Calculated properties

| formula | space group | system | theory | remark | result |
|---|---|---|---|---|---|
| clean Mo(110) | - | iodoethane adsorbed, surface cell area 1.12 nm² | r2SCAN+rVV10 | - | molecular adsorption energy (negative if bound) -1.56 eV |
| amorphous In-Ga-Zn oxide (In:Ga:Zn = 1:3:2) | - | O atom (bonded to 1 In, 1 Ga and 2 Zn; 3.08 Å from the defect) at interstitial H (charge -1; as a hydroxyl; nearest metals Zn at 2.3 Å, Ga at 2.4 Å, Ga at 2.4 Å, In at 2.8 Å and In at 3.2 Å) | LAK on r2SCAN geometries | such values missed their lab check; a learned potential made the glass; metals trap two of the electrons, and in HSE06 such forms are almost never as stable as charge +1; includes a lasting rearrangement of the glass | quadrupole coupling C_Q of ¹⁷O 3.03 MHz |
| interstitial Rh in amorphous Ta36Si14N50 | - | initially placed in the largest voids and relaxed, averaged over sites | PBEsol on r2SCAN geometries | not checked against measurements; a learned potential made the glass; the glass settled further at some sites | solution energy (against bulk Rh) -0.30 eV |
| isolated neutral H–Mg atom pair | - | lowest-energy electronic solution found, vs. two non-interacting atoms | scalar-relativistic r2SCAN | not checked against measurements | interaction energy (0.05 Å apart) 2541.0 eV; interaction energy (0.07 Å apart) 1640.9 eV; interaction energy (0.1 Å apart) 997.4 eV; interaction energy (0.125 Å apart) 710.5 eV; interaction energy (0.15 Å apart) 526.8 eV; interaction energy (0.2 Å apart) 312.6 eV |
| hydroxylated α-Al2O3(0001), with 15.3 bridging OH per nm² | - | band of the bend of OH bonded to two Al (the 3rd highest in wavenumber of 3 such; one mode per cell) at the reacting site before the step O-H* + HfI4 → O-HfI3* + HI, 1.4 nm² cell | DFT-PBEsol | such values missed their lab check in r2SCAN+rVV10; less sure, as it couples to atoms that were held | harmonic wavenumber 729 cm-1 |
| molybdenum disilicide (MoSi2) | No. 139 | Hf_Mo at the (110) stacking fault, R = 1/4[1-11] | PBEsol on r2SCAN geometries | not checked against measurements | segregation energy (on the site nearest the fault plane, negative if bound) -0.182 eV; segregation energy (on the lowest site near the fault, negative if bound) -0.218 eV |
| one Y atom on free-standing monolayer 1T-HfSe2 with one Se vacancy in the upper face | - | at the transition state for passing through | r2SCAN+rVV10 | the spin state depends on the k-mesh | Hirshfeld moment of Y 0.05 μB; net spin moment 1 μB |
| the reaction Al(CH3CH(CH2)CH3)2Cl* → Al(CH3CH(CH2)CH3)Cl* + CH3CH(CH2)CH3* on Al/Co-terminated CoAl(110) | - | - | rev-vdW-DF2 | this method puts whole depositions too far uphill | reaction energy (each species adsorbed separately) -0.40 eV |